- AgAl3 (space group Pm-3m): DFT (LDA) density of states within about 0.2 eV of the Fermi level 0.338 states/eV per atom, mean Fermi velocity 12.93 10⁵ m/s
- Ba2N (space group R-3m): DFT (LDA) density of states within about 0.2 eV of the Fermi level 0.683 states/eV per atom, mean Fermi velocity 2.781 10⁵ m/s
- NiRuSi2 (space group P4/mmm): DFT-r2SCAN density of states within about 0.2 eV of the Fermi level 0.300 states/eV per atom, mean Fermi velocity 5.063 10⁵ m/s
- L12 LaPd3 (space group Pm-3m): DFT (LDA) density of states within about 0.2 eV of the Fermi level 0.237 states/eV per atom
- AlB2-type NbB2 (space group P6/mmm): DFT (LDA) density of states within about 0.2 eV of the Fermi level 0.327 states/eV per atom, mean Fermi velocity 8.495 10⁵ m/s
- RhO2 (space group P42/mnm), -4.5% biaxial strain in the (110) plane: DFT-r2SCAN density of states within about 0.2 eV of the Fermi level 0.538 states/eV per atom, Drude plasma energy (mean over directions) 3.663 eV, resistivity times mean free path, ρλ (mean over directions) 11.43 10⁻¹⁶ Ω m², energy relative to the unstrained cell 96.28 meV/atom, mean in-plane stress, positive in tension -36.23 GPa
- CaSb2Zn2 (space group P-3m1), -1.5% (0001) biaxial strain: optB86b-vdW density of states within about 0.2 eV of the Fermi level 0.032 states/eV per atom, energy relative to the unstrained cell 3.486 meV/atom, mean in-plane stress, positive in tension -1.573 GPa
- AgW3 (space group Pm-3m): DFT-PBEsol density of states within about 0.2 eV of the Fermi level 0.553 states/eV per atom, mean Fermi velocity 6.330 10⁵ m/s, Drude plasma energy (mean over directions) 6.476 eV, resistivity times mean free path, ρλ (mean over directions) 8.152 10⁻¹⁶ Ω m²
- AgNi2Si (space group Fm-3m): DFT-PBE density of states within about 0.2 eV of the Fermi level 0.534 states/eV per atom, mean Fermi velocity 6.141 10⁵ m/s
- CMoSTa (space group P3m1): AM05 density of states within about 0.2 eV of the Fermi level 0.429 states/eV per atom, mean Fermi velocity 5.251 10⁵ m/s
- CoAl (space group Pm-3m), on the lattice of IrAl: LAK density of states within about 0.2 eV of the Fermi level 0.744 states/eV per atom, mean Fermi velocity 4.125 10⁵ m/s, spin polarisation near the Fermi level -36.68 %, largest spin moment on one atom 0.936 μB
- beta-Sn (space group I41/amd): DFT-PBE density of states within about 0.2 eV of the Fermi level 0.468 states/eV per atom, mean Fermi velocity 12.90 10⁵ m/s